Calculated properties

| Compound | Space group | Method | Remark | Result |
|---|---|---|---|---|
| PtSiO3 | C2/m | HSE06 | doubtful | direction-averaged hole mass m_h (harmonic mean) 2.689 mₑ |
| Zr2TiSe6 | C2/m | r2SCAN+rVV10 | - | bulk modulus K 35 GPa |